First-principles data

Calculations on LiTiPdAl (F-43m) with DFT (PBEsol) yield a calculated minimum vertical band gap of 1.246 eV.

Calculations on SrZnS2O8 (P-3m1) with RS-DDH yield a calculated minimum vertical band gap of 9.055 eV.

Calculations on Li2O (Fm-3m) (+0.8% biaxial strain in the (110) plane) with r2SCAN-L yield a calculated minimum vertical band gap of 5.862 eV.

Calculations on CaSc2ZrO6 (R3) (+3.6% shear strain between [11-20] and [0001]) with DFT (PBEsol) yield a calculated minimum vertical band gap of 4.412 eV.

Calculations on K2MgGeSe4 (I-42m) (+2.4% biaxial strain in the (110) plane) with DFT (PBEsol) yield a calculated minimum vertical band gap of 1.844 eV.

Calculations on Ag2Cu2TiS4 (I-42m) with GW (G0W0@r2SCAN) yield a calculated minimum vertical band gap of 2.208 eV.

With B3LYP, we obtain for CuGa3P2Se2 (P-4m2) a calculated minimum vertical band gap of 1.838 eV.

Calculations on InAl3Ga2N6 (Cm) (-3% biaxial strain in the (001) plane) with hybrid DFT (HSE06) yield a calculated minimum vertical band gap of 3.892 eV.

Calculations on CsTaOBrCl3 (P1) with RS-DDH+SOC yield a calculated minimum vertical band gap of 4.440 eV.

With hybrid DFT (HSE06), we obtain for K3Ta2PO9 (P-3m1) a calculated minimum vertical band gap of 4.060 eV.

Calculations on CaSc2O4 (Cmcm) with GW (G0W0@r2SCAN) yield a calculated minimum vertical band gap of 5.174 eV.

Calculations on SnGe2SiS8 (P-4) with sX-LDA yield a calculated minimum vertical band gap of 3.021 eV.

Calculations on Pb5SnS4Se2 (P-3m1) (+1.2% biaxial strain in the (11-20) plane) with LC-ωPBE yield a calculated minimum vertical band gap of 4.377 eV, an E_strained − E_unstrained of 2.628 meV/atom and an average in-plane stress (tensile positive) of 1.293 GPa.

Calculations on RbK2ScCl6 (R-3) (+1% uniaxial strain along [11-20]) with DFT-LDA yield a calculated minimum vertical band gap of 4.081 eV.

With DFT (r2SCAN), we obtain for Ca2Sc2O5 (C2/m) a calculated minimum vertical band gap of 4.050 eV.

With r2SCAN+rVV10, we obtain for HfSeH2 (R-3m) (-3% biaxial strain in the (0001) plane, other dimensions held) a calculated minimum vertical band gap of 1.169 eV.

With GW (G0W0@HSE06), we obtain for NaBaSF (P4/nmm) a calculated minimum vertical band gap of 5.579 eV.

Calculations on CaRuO4 (I4_1/a) with r2SCANh yield a calculated minimum vertical band gap of 1.840 eV and a largest local spin magnetic moment μ_spin of 1.123 Bohr magnetons.

With DFT (PBEsol), we obtain for KNa2AuO2 (Pnnm) a calculated minimum vertical band gap of 2.128 eV.

With DSH, we obtain for KNa2Au3P2 (R-3m) a calculated minimum vertical band gap of 1.501 eV.

Calculations on HgZnSeTe (R3m) with hybrid DFT (HSE06) yield a calculated minimum vertical band gap of 0.290 eV.

With hybrid DFT (HSE06), we obtain for InAl2N3 (Imm2) a calculated minimum vertical band gap of 2.998 eV.

With hybrid DFT (HSE06), we obtain for BeHgMg2Se4 (R3m) (on the lattice of BeHgMg2S4) a calculated minimum vertical band gap of 2.106 eV.

Calculations on CsK4CuO2Se (P4/mmm) (-1.5% uniaxial strain along [001]) with LDA+U yield a calculated minimum vertical band gap of 1.518 eV.